DFT results

crystal & system & method & remark & result \\
\hline
amorphous 1:1:4 indium-gallium-zinc oxide & Zn atom (bonded to 3 O; to 4 O without the defect; 1.66 Å from the defect) at an O vacancy (charge 0; the missing O was bonded to 4 Zn; nearest metals Zn at 1.6 Å, Zn at 1.7 Å, Zn at 1.8 Å, Zn at 1.8 Å and Ga at 3.5 Å) & HSE06 on r2SCAN geometries & such values missed their lab check; a learned potential made the glass; the sign means little, as η is near 1 & QCC C_Q for Zn-67 11.5 MHz \\
a-GeSe & reaction Ge-Ge + HF → Ge-F + H-Ge of one molecule with one Ge-Ge bond, at one representative 2.53 Å bond, attacked Ge coordinated to 2 Se and 2 Ge, leaving Ge coordinated to 2 Se and 2 Ge at 95°, 108° and 139° to that bond & r2SCAN+rVV10 & not checked against measurements; a learned potential made the glass & encounter complex energy relative to the infinitely separated molecule and glass -0.28 eV \\